r2SCAN+rVV10 with HSE06 band edges run on film of rhombohedral BaTiO3 (11-20) on cubic GaP (110) finished: ΔEv (BaTiO3 relative to GaP) = -3.33 eV, ΔEc (BaTiO3 relative to GaP) = -1.87 eV
r2SCAN+rVV10 run on fcc Al (110)/tetragonal ZnCN2 (110) (remark: this method failed a lab check: work of separation) finished: work of separation (WoS) = 0.725 J/m2
r2SCAN+rVV10 run on tetragonal Cs2HgO2 (101)/tetragonal MgF2 (100), lattice match 2 finished: work of separation (WoS) = 0.127 J/m2, smallest cross-interface atomic separation = 3.14 angstrom, interface dipole barrier = -0.149 eV
r2SCAN+rVV10 with HSE06 band edges run on P63/mmc Al5C3N(0001) on P63/mmc K3As(10-10), fit 2 finished: ΔEv (Al5C3N relative to K3As) = -2.03 eV, ΔEc (Al5C3N relative to K3As) = -0.455 eV
r2SCAN+rVV10 run on cubic HfN (100)/cubic RbCaF3 (100) finished: smallest cross-interface atomic separation = 2.34 angstrom, interface dipole barrier = 2.84 eV
r2SCAN+rVV10 run on tetragonal La2O2Te (101)/cubic AlAs (110) finished: work of separation (WoS) = 0.368 J/m2, smallest cross-interface atomic separation = 3.15 angstrom, interface dipole barrier = -1.08 eV
r2SCAN+rVV10 run on P63mc ZnO(11-20) on C2/c BiO2(100) finished: work of separation (WoS) = 1.00 J/m2, smallest cross-interface atomic separation = 2.06 angstrom, interface dipole barrier = 1.48 eV
r2SCAN with HSE06 band edges run on YAs/InAlAs2 (110) interface (remark: this method failed a lab check: a barrier's change between two contacts on one III–V crystal; this method failed a lab check: a barrier's change between two nitrides or other such compounds on Si or Ge) finished: n-type Schottky barrier = 0.728 eV, p-type Schottky barrier = 0.632 eV
r2SCAN+rVV10 run on hexagonal MoS2 (0001)/tetragonal MnO2 (110) finished: work of separation (WoS) = 0.435 J/m2, smallest cross-interface atomic separation = 3.01 angstrom, interface dipole barrier = -1.68 eV
r2SCAN+rVV10 run on Pb (111)/SrO-terminated SrTiO3 (001) finished: vertical distance across the interface = 3.02 angstrom
r2SCAN+rVV10 run on CsIr2Sb2 (cesium iridium antimonide) in I4/mmm (remark: with spin-orbit coupling) finished: decomposition energy (negative if stable) = 32 meV per atom
HSE06 + SOC run on GaAs–Al0.5In0.5P heterointerface, pseudomorphic on GaAs(001) finished: ΔEc (Al0.5In0.5P relative to GaAs) = 0.136 eV, ΔEv (GaAs relative to Al0.5In0.5P) = 0.759 eV, theoretical band gap of GaAs = 1.30 eV, theoretical band gap of Al0.5In0.5P = 2.20 eV [expt.: the interface of GaAs with In0.5Al0.5P: conduction band offset = 0.31 eV (In0.5Al0.5P's edge is the higher), valence band offset = 0.62 eV (GaAs's edge is the higher)]
r²SCAN run on La on In2AsP(110) finished: interfacial energy γ = -3.69 J/m2
r2SCAN+rVV10 run on cubic GaAs (110)/orthorhombic CaZrO3 (010), lattice match 4 finished: work of separation (WoS) = 0.966 J/m2, smallest cross-interface atomic separation = 1.98 angstrom, interface dipole barrier = 1.61 eV
r²SCAN run on CuLaOSe in P4/nmm finished: E_f = -2.22 eV per atom
r2SCAN+rVV10 with HSE06 band edges run on bilayer with InOCl on top of PdS2 (remark: this method failed a lab check: barrier for holes) finished: ΔEv (PdS2 relative to InOCl) = 2.52 eV
r2SCAN+rVV10 run on rhombohedral RbNdS2 (0001)/monoclinic In2Ge2O7 (010) finished: work of separation (WoS) = 0.719 J/m2, smallest cross-interface atomic separation = 2.54 angstrom, interface dipole barrier = -3.12 eV
r2SCAN+rVV10 run on hexagonal Zr5Ge3 (10-10)/hexagonal ScAl3C3 (0001) (remark: this method failed a lab check: work of separation) finished: work of separation (WoS) = 2.95 J/m2
r2SCAN+rVV10 with HSE06 band edges run on bilayer with PtSe2 on top of HgI2 finished: ΔEc (PtSe2 relative to HgI2) = -0.223 eV
r²SCAN run on Ti6AlGe (titanium aluminum germanide) in P-6m2 finished: density ρ = 4.95 g/cm³, decomposition energy (negative if stable) = 34 meV per atom, E_coh = 4.81 eV per atom, electronic density of states at the Fermi level N(EF) = 0.61 per eV per atom
r2SCAN+rVV10 run on tetragonal TiAlN2 (110) [rock salt (100)]/orthorhombic Sb2Se3 (101), lattice match 2 finished: smallest cross-interface atomic separation = 2.46 angstrom, interface dipole barrier = -2.12 eV
r²SCAN run on MoFeP (molybdenum iron phosphide) in Pnma (remark: the magnetic order is undecided) finished: net magnetization = 0.00 μB/atom
RPBE run on rock-salt TiN in Fm-3m, (100) surface finished: N adsorption energy (RPBE) = 1.32 eV
r2SCAN+rVV10 run on bcc Nb (110)/SiO2 (100) [I-42d] finished: smallest cross-interface atomic separation = 2.14 angstrom